HSE06-D3(BJ) run on α-cristobalite SiO2(101) with 4.9 NH2 per nm², band of the scissor of NH2 bonded to Hf and Si (mixed with the scissor of NH2 bonded to Si; 2 modes per cell) at the reacting site after the step N-H* + HfCl4 → N-HfCl3* + HCl, 1.6 nm² cell (remark: not checked against measurements; one of several forms of this termination; the product may have lower forms) finished: integrated IR absorption intensity per cell, polarised along the surface normal = 15 km/mol
r²SCAN+rVV10 run on Si(001)-(2×1) surface terminated with hydrogen except at the reaction site, band of the symmetric Ge-H stretch of GeH3 bonded to Ge (one mode per cell) at the reacting site after the step GeH4(g) → GeH3* + H* (at the two atoms of one dimer (bare Si and bare Ge)), cell covering 2.4 square nanometres (remark: not checked against measurements; this method's intensities are noisy on Si and Ge, and weak ones by twofold or more; the product may have lower forms) finished: integrated IR absorption intensity per cell, polarised along the surface normal = 30 km/mol
rev-vdW-DF2 run on β-Si3N4(0001) with 6.0 NH2 and 6.0 NH per nm², band of the symmetric C-H stretch of CH3 bonded to Si (2 modes per cell) at the reacting site after the step N-H* + SiMe3(NMe2) → N-SiMe2(NMe2)* + CH4, 1.5 nm² cell (remark: not checked against measurements; the product may have lower forms) finished: integrated IR absorption intensity per cell, polarised along the surface normal = 5.1 km/mol